Simulation summary

r2SCAN+rVV10 run on a free-standing (001) film of 2 cation layers cut from polar orthorhombic (Pca21) HfO2, polar axis c, with 2 × (O replaced by 2 F) on each face per 26 Å² cell, faces named by its polarization as cut (remark: not checked against measurements; the film left that phase as it relaxed, and what it became depends on the search) finished: excess energy normalised to surface area, averaged over both sides, taking the crystal and free HF and H₂O at 0 K as zero = -1.454 J m⁻², formation energy relative to bulk monoclinic P21/c and gas-phase HF and H₂O at 0 K = -1143.7 meV per cation, E_vac at the face with positive polarisation charge referenced to E_vac at the face with negative polarisation charge = 0.00 eV
PBEsol on r2SCAN+rVV10 geometries run on a free-standing (111) film of 5 cation layers cut from polar orthorhombic (Pca21) ZrO2, polar axis c, with 2 × (F⁻ added on the positive face and O replaced by F on the negative face) per 46 Å² cell (remark: not checked against measurements; includes the effect of the field from its faces' net charge) finished: excess energy normalised to surface area, averaged over both sides, taking the crystal and free HF and H₂O at 0 K as zero = 0.343 J m⁻², formation energy relative to bulk monoclinic P21/c and gas-phase HF and H₂O at 0 K = 150.2 meV per cation, reaction energy per pair of surface charges added to the bare film, consuming HF and releasing H₂O (negative = favorable) = -2.708 eV
PBEsol on r2SCAN+rVV10 geometries run on substrate-free Hf₀.₅Zr₀.₅O₂ film with a thickness of 8 cation layers, cut parallel to the (101) plane of the polar Pca21 crystal, +3% in-plane biaxial strain, no adsorbates, polar axis along [001], Hf and Zr on alternating planes (remark: not checked against measurements; includes the effect of the field from its faces' net charge; it may have no barrier to the lower form; only metastable) finished: surface excess energy per unit area, averaged over both sides and referenced to the equally strained crystal = 1.612 J m⁻², energy above the unstrained bulk P21/c phase = 610.9 meV per cation